Computed values

With SevenNet-0 (machine-learned potential), we obtain for AlGaHgNi3 (Pmmm) (1 + 1 superlattice) a mean atomic volume of 13.3 Å³/atom.
With WC, we obtain for AuSr2 (Fm-3m) a mean atomic volume of 34.9 Å³/atom.